With DFT-PBEsol, we obtain for Mg2LaTaO6 (R-3) (remark: doubtful) a directionally averaged hole effective mass (harmonic mean) of 1.676 mₑ.
With DFT-r2SCAN, we obtain for Lu2V2O7 (Fd-3m) (constrained to the Lu2Zr2O7 lattice) a calculated bandgap energy of 0.00 eV.